DFT results

With r2SCAN meta-GGA, we obtain for La2PdIrO6 [Pnma] a maximum atomic magnetic moment μ_max of 0.37 μB, a magnetic polarization J of 0.00 T and a FM stabilisation energy against the most favourable competing order of -58 meV per magnetic atom.